Computed values

Compound; Case; Functional; Remark; Result
1H-MoS2 monolayer, free-standing, with one top-side S point vacancy and one Na atom; deposited from above, final relaxed position; r2SCAN+rVV10; -; "Bader charge of Na 0.89 e; Hirshfeld moment of Na 0.01 μB; net spin moment 1 μB; shortest Na-Mo distance 3.30 Å"
Ta(110) with 3.3 Br per nm² on its terrace; etch step *TaBr3 + *Br → TaBr4(g) (the Ta is an adatom, and takes Br from the terrace), 1.23 nm² cell; RPBE//r2SCAN+rVV10; "not checked against measurements; a lower path may exist; a structure isn't fully relaxed; its electronic state is in doubt; the saddle may be that of another motion"; "activation barrier 0.41 eV; reverse barrier (from the adsorbed products) 0.10 eV"
low-density amorphous InGaZnO4 (5.24 g/cm³); "Ga atom (bonded to 4 O; 3.70 Å from the defect) at interstitial H (charge +1; as a hydroxyl; nearest metals Zn at 2.6 Å, In at 2.6 Å, In at 2.7 Å, Zn at 2.9 Å and Zn at 3.1 Å)"; r2SCAN; "such values missed their lab check; a learned potential made the glass"; "quadrupole coupling C_Q of ⁷¹Ga 19.3 MHz; field-gradient asymmetry η 0.35"
dissociation of adsorbed SiCl3CH3 into adsorbed SiCl2CH3 and Cl on W(110); -; harmonic transition-state theory on RPBE//rev-vdW-DF2; -; "log10 of the backward rate constant in s⁻¹ (300 °C, per site at unit coverages) -8.9; log10 of the reaction probability per collision from the gas (300 °C) -11.6"
GaN (space group P6_3mc) doped with 9.2×10²⁰ cm⁻³ of Te replacing 2.08% of the N atoms; neutral dopants in a periodic supercell, undoped r2SCAN lattice parameters, without SOC; HSE06 on r2SCAN geometries; not checked against measurements; "shift of the valence band edge on doping (aligned at the host's cores) 0.122 eV; spectral weight kept by the valence band edge 74 %; share of the valence band edge on Te 15 %; shift of the conduction band edge on doping (aligned at the host's cores) -0.118 eV; spectral weight kept by the conduction band edge 94 %; share of the conduction band edge on Te 0.6 %"
polar orthorhombic (space group No. 29) ZrO2 co-substituted with Y (6.25% of cation sites) and Sc (6.25% of cation sites) plus compensating O-site vacancies (3.12% of O sites); 0 GPa, one Zr28Y2Sc2O62 quasirandom supercell, lowest of the unconstrained ferroelectric switching paths found, 32 formula units; HSE06 on r2SCAN+rVV10 geometries; a more distorted form of the stress-free polar phase is lower; computed band gap (at the transition state) 5.26 eV
methyl-functionalized amorphous SiO2 (model of SiOCH) with 2.8 Si-CH3/nm² and 1.4 OH/nm²; reaction O-H* + Ta(NtBu)(NMe2)3 → O-Ta(NtBu)(NMe2)2* + HNMe2 (Ta(NtBu)(NMe2)3 = (tert-butylimido)tris(dimethylamido)tantalum), simulation cell cross-section 1.45 nm²; r2SCAN+rVV10; "one patch of a glass that a learned potential made; the slab may have a lower form"; length of the new Ta-O bond in the product 1.94 Å
the reaction Mo(N(CH3)2)4* → Mo(CH3NCH2)(N(CH3)2)3* + H* on Mo/N-terminated β-Mo2N(001); -; optB88-vdW//rev-vdW-DF2; this method puts whole depositions too far uphill; reaction energy (each species adsorbed separately) -0.44 eV